| Crystal | Space group | Theory | Remark | Theoretical VBM–CBM gap [eV] |
|---|---|---|---|---|
| Ti5Co4Ni | P4/mmm | r²SCAN | - | 0.00 |
| Al1 Co3 Ni12 | #123 | HSE06 | - | 0.00 |
| Rh1 Ti5 | #123 | r²SCAN | - | 0.00 |
| BiInO3 | Pcca | r²SCAN | - | 1.86 |
| Bi1 F1 I2 | #71 | HSE06 | - | 3.02 |
| K2 Pm1 Sm1 Te4 | #10 | r2SCAN+rVV10 | 4f levels left out | 1.49 |
| Co3 La2 O9 Sr1 | #2 | HSE06 | - | 0.00 |
| Cl4 Cu1 Ga1 | #33 | HSE06 | - | 3.83 |